Simulation summary

CaFeGe2Ru [I-4m2, #119]
functional: r2SCAN+rVV10
DOS near EF (about ±0.2 eV): 0.368 states/eV per atom
spin polarization around the Fermi energy: -4.07 %
maximum atom-resolved spin moment: 2.643 μB

BaNi3 [R-3m], -2% uniaxial strain along [0001]
functional: GGA-PBEsol
DOS near EF (about ±0.2 eV): 0.902 states/eV per atom
average Fermi velocity: 2.763 10⁵ m/s
total energy per atom referenced to zero strain: 2.984 meV per atom
σ (uniaxial, tension positive): -2.602 GPa